Simulation summary

* Mn9Al [P4/nmm]: r2SCAN largest local moment 3.86 μB, magnetization 0.00 T, spin polarization ratio at the Fermi energy (absolute value) 0.00 %
* Nb2O19P3TaTi2 [P2/c]: r2SCAN bulk modulus B0 123 GPa
* Ga2LaNiRh [P4/nmm]: r2SCAN ΔEf -0.7 eV per atom
* Ho2Os2Si3Zr [Cmcm]: r2SCAN atomic volume 18 A^3/atom
* BaCsHO [F-43m]: r2SCAN self-trapping energy of the hole polaron 0.58 eV, depth of the in-gap state of the self-trapped hole 3.39 eV
* MgO6Ta2 [R3]: r2SCAN volumetric mass density 7.36 g/cm3, energy relative to the most stable decomposition products 58 meV per atom, cohesive energy 6.91 eV per atom
* Ge2O7Sm2 pyrochlore: HSE06 (remark: 4f levels left out) calculated energy band gap 4.8 eV
* Co2N [Pnnm]: r2SCAN ΔEf 0.2 eV per atom
* Co2Mg3 [P4/mbm]: r2SCAN ΔEf 0.2 eV per atom
* ordered Hg0.2Cd0.8Te0.2Se0.8 [I-4]: r2SCAN+rVV10 volumetric mass density 6.12 g/cm3, energy relative to the most stable decomposition products 36 meV per atom, cohesive energy 2.51 eV per atom
* (0001) C3Mo2Tc2 surface [P6_3/mmc]: PBEsol γ_surf 3.4 J m⁻²
* Re7CN2 [P-3m1]: r2SCAN volumetric mass density 18.96 g/cm3, energy relative to the most stable decomposition products 8 meV per atom, cohesive energy 7.09 eV per atom, DOS(EF) 0.33 per eV per atom
* O24P6SrTi4 [R-3]: r2SCAN+U atomic volume 13 A^3/atom
* CdGeLi2O4 [Pc]: SCAN volumetric mass density 4.63 g/cm3
* (110) AsIn3Se3 surface [Pmn2_1]: r2SCAN+rVV10 γ_surf 0.5 J m⁻²
* O8TeZr3 [Pca2_1]: r2SCAN volumetric mass density 5.81 g/cm3, energy relative to the most stable decomposition products 27 meV per atom, cohesive energy 6.56 eV per atom
* (331) Au7In3Pd8 surface [Cmmm]: RPBE RPBE Ead(CO) -0.98 eV
* Nb20S40Sc2Ta [P-1]: r2SCAN volumetric mass density 4.60 g/cm3, cohesive energy 5.53 eV per atom, DOS(EF) 0.393 per eV per atom
* (001) CaNa2P4Ru4 surface [I4/mmm]: r2SCAN WF 1.9 eV
* (211) As2Ni4Zr surface [P4_2/mnm]: r2SCAN γ_surf 1.5 J m⁻²
* Sc2S3 [P-1]: HSE06 calculated minimum direct energy gap 2.62 eV; vs measured: Sc2S3 (Fddd): band gap 2.8 eV
* Dy6HgSi2 [Immm]: r2SCAN+rVV10 volumetric mass density 8.95 g/cm3, energy relative to the most stable decomposition products 23 meV per atom, DOS(EF) 0.73 per eV per atom
* Au3Mg4Na3O12Sb2 [C2/m]: r2SCAN energy relative to the most stable decomposition products 0 meV per atom
* chalcopyrite CdP2Sn: DD-RSH-CAM with spin-orbit coupling calculated lowest direct band-to-band transition energy minus band gap in DD-RSH-CAM 0.00 eV
* As2O5 [Pnma]: a fit to the RPA's screening (on r2SCAN's bands) inverse screening radius 1.40 Å⁻¹
* As2CdSn [Pbam]: r2SCAN+rVV10 volumetric mass density 5.53 g/cm3, energy relative to the most stable decomposition products 55 meV per atom, cohesive energy 2.86 eV per atom, DOS(EF) 0.00 per eV per atom; vs measured: As2CdSn (chalcopyrite, I-42d): density 5.72 g/cm³
* As2FeNaO7 [P-1]: r2SCAN+U rigidity modulus 31 GPa, Young's modulus E 74 GPa
* Ga11K31Te12 [P3]: r2SCAN bulk modulus B0 12 GPa
* SeSiSr4Te [Cc]: r2SCAN+rVV10 volumetric mass density 4.32 g/cm3, energy relative to the most stable decomposition products 64 meV per atom, cohesive energy 3.95 eV per atom
* (10-12) IrNiSb surface [P6_3/mmc], NSP calculation: r2SCAN (remark: perhaps lowered by a distortion) γ_surf 0.5 J m⁻²
* C4I2Y3 [P2/c]: rev-vdW-DF2 atomic volume 21 A^3/atom
* Co9Ge2Zn [P6_3/mmc]: r2SCAN ΔEf 0.0 eV per atom